Simulation summary

* Lu2Al2GaN5 (space group R-3m), -2.4% uniaxial strain parallel to [1-100]: r²SCAN total energy per atom referenced to zero strain 5.849 meV per atom, σ (uniaxial, tension positive) -7.697 GPa
* Ni3AgAu2In6 (space group R-3), (0001) plane strained biaxially by +4.5%, remaining dimensions unchanged: PBEsol min. optical phonon freq. at Γ (imag. as negative) 55.53 cm⁻¹
* CdMnP (space group P4/nmm): HSE06 density of states within about 0.2 eV of the Fermi energy 0.191 states/eV per atom, spin polarization near the Fermi level -56.99 %, maximum local spin moment 4.127 μ_B
* WAlS4 (space group Cmmm), +5.4% shear strain between [100] and [001]: optB88-vdW density of states within about 0.2 eV of the Fermi energy 0.608 states/eV per atom, total energy per atom referenced to zero strain 10.80 meV per atom, τ_shear 3.294 GPa
* BaCaAg2Te2F2 (space group P4mm), in the BaSrAg2Te2F2 lattice: PBEsol (remark: doubtful) static dielectric constant 21.0
* Mo3AlGa2Sb3 (space group Fmm2), -2.4% biaxial strain in the (100) plane: r²SCAN density of states within about 0.2 eV of the Fermi energy 0.096 states/eV per atom, total energy per atom referenced to zero strain 25.16 meV per atom, mean in-plane stress σ∥ (positive = tensile) -10.43 GPa
* GaAl2PSb2 (space group Imm2): PET-MAD-S 1.6 (machine-learned potential) min. optical phonon freq. at Γ (imag. as negative) 67.24 cm⁻¹
* BaMgS2O8 (space group R-3): DD-r²SCANH calculated minimum vertical band gap 10.63 eV